Simulation summary

We ran r²SCAN+U on monoclinic Mn₂Fe₂OsF₁₅ (Cc, No. 9) and found that its calculated band gap is 0.00 eV.